First-principles data

Compound & Symmetry & System & Functional & Remark & Result \\
\hline
monoclinic Ti$_{3}$Se$_{4}$ & C2/m & - & r²SCAN & - & volume 19.6 Å³/atom \\
hexagonal SrPtGa & P6$_{3}$/mmc & - & PBEsol & - & density of states within about 0.4 eV of the Fermi level 0.562 states/eV per atom \\
MgAgBi & - & slab cut parallel to the (110) plane, thickness ≈ 12 Å, Cu substituted for the outermost Ag & HSE06 & - & density of states within about 0.2 eV of the Fermi level 0.080 states/eV per atom \\
rhombohedral InS & R$\bar{3}$m & nanosheet, 1 monolayer & HSE06+BSE & - & binding energy of the lowest direct exciton 0.618 eV \\
(100)-oriented tetragonal Pd$_{4}$Au$_{5}$ surface & I4/mmm & d$_{slab}$ = 8.5 Å & EAM (force field) & - & surface energy 1.41 J/m2 \\
MgCdSSe & P3m1 & Sb substituting for S (next to 3 Cd and 1 Mg), 1 in 8 & r²SCAN+D4 & doubtful: it includes the strain energy of another functional's geometry & substitution energy 3.24 eV \\
(111)-oriented cubic CmPd$_{3}$ surface & Pm$\bar{3}$m & d$_{slab}$ = 4.7 Å & r²SCAN+SOC & not the ground state & density of states within about 0.2 eV of the Fermi level 0.398 states/eV per atom; largest spin moment on one atom 6.599 μB; largest orbital moment on one atom, in size 0.184 μB \\
MgHgS2 & R-3m & Sb substituting for S, 1 in 14 & PBEsol & - & substitution energy 2.75 eV \\